At the r2SCAN+rVV10 level, SrCa(SO4)2 (Amm2) shows a net magnetization of 0.00 Bohr magnetons per atom.
According to r2SCAN, K3SiF7 (P4/mbm) has a net magnetization of 0.00 Bohr magnetons per atom.
At the r2SCAN level, KLiF2 (I-42d) shows a net magnetization of 0.00 Bohr magnetons per atom.
According to r2SCAN, K2Cd(N3)4 (C222) has a net magnetization of 0.00 Bohr magnetons per atom.
At the r2SCAN+rVV10 level, LiCu2TaTe4 (I-42m) shows a net magnetization of 0.00 Bohr magnetons per atom.
According to r2SCAN+rVV10, RaAl2Se4 (I422) has a net magnetization of 0.00 Bohr magnetons per atom.
At the r2SCAN level, KTaO2(TeO3) (P21/m) shows a net magnetization of 0.00 Bohr magnetons per atom.
According to PBE, C14 ZrCr2 (P63/mmc) has a net magnetization of 0.00 Bohr magnetons per atom.
According to r2SCAN, Ca3La4Cr2N8 (C2/m) has a net magnetization of 0.00 Bohr magnetons per atom.
According to r2SCAN, MgFe4As2 (P42/mnm) has a net magnetization of 1.58 Bohr magnetons per atom.
According to r2SCAN+rVV10, SrLa2Se4 (I-42d) has a net magnetization of 0.00 Bohr magnetons per atom.
At the HSE06 level, BeSiN2 (Cm) shows a net magnetization of 0.00 Bohr magnetons per atom.